TASK gives Ge substituting for Al (next to 4 Al, 4 Nb and 4 Ti) in Ti3NbMoAl3 [P4mm] (1 in 12) an average DOS within approximately ±0.4 eV of the Fermi level of 0.759 states/eV per atom. PBEsol predicts that a manganese atom occupying a hafnium lattice site (Mn_Hf) in HfTiP [P31m] (substitution level 1/9) has an average DOS within approximately ±0.4 eV of the Fermi level of 0.752 states/eV per atom, a degree of spin polarisation around E_F of 0.55 %, a total magnetization of the cell of 3.695 Bohr magnetons and a maximum local spin moment of 3.190 Bohr magnetons. PBEsol predicts that Zr6NiGa2 [P-62m] has an average DOS within approximately ±0.4 eV of the Fermi level of 1.043 states/eV per atom. BEEF-vdW predicts that BaSr3Ir4 [Pm] has an average DOS within approximately ±0.4 eV of the Fermi level of 0.607 states/eV per atom and an energy relative to the composition-weighted average of BaIr and SrIr in their Pnma forms of 4.262 meV/atom. OFR2 gives uraninite (UO2) (remark: doubtful) an average DOS within approximately ±0.4 eV of the Fermi level of 1.488 states/eV per atom and a degree of spin polarisation around E_F of 91.46 %. r2SCAN gives a manganese atom occupying a nickel lattice site (Mn_Ni) (site 2 of 3) in Hf2PdNi3Al2 [P-4m2] (substitution level 1/12) an average DOS within approximately ±0.4 eV of the Fermi level of 0.605 states/eV per atom. HSE06 predicts that a platinum atom occupying a palladium lattice site (Pt_Pd) in Sr2PdAuIn4 [Amm2] (substitution level 1/4) has an average DOS within approximately ±0.4 eV of the Fermi level of 0.343 states/eV per atom. PBEsol gives HfPtGa [P-62c] an average DOS within approximately ±0.4 eV of the Fermi level of 0.348 states/eV per atom. As measured, Fe3O4 (Fd-3m) has an ordered moment of 3.82 μB (single crystal, for Fe, 298 K, A (tetrahedral) site, 1.2% Ti, room temperature uncertain). v2-sregTM predicts that Fe3O4 [Amm2] has an average DOS within approximately ±0.4 eV of the Fermi level of 0.395 states/eV per atom and a maximum local spin moment of 3.721 Bohr magnetons. r2SCAN gives a neutral vacancy on the germanium sublattice (V_Ge) in Ti3Mo3Ge2Si [P31m] (27-atom host supercell) an average DOS within approximately ±0.4 eV of the Fermi level of 0.674 states/eV per atom. r2SCAN predicts that a tantalum atom occupying a niobium lattice site (Ta_Nb) (site 1 of 5) in TiNb10 [C2/m] (substitution level 1/30) has an average DOS within approximately ±0.4 eV of the Fermi level of 1.406 states/eV per atom. LDA predicts that YAg7Al5 [C2] has an average DOS within approximately ±0.4 eV of the Fermi level of 0.296 states/eV per atom.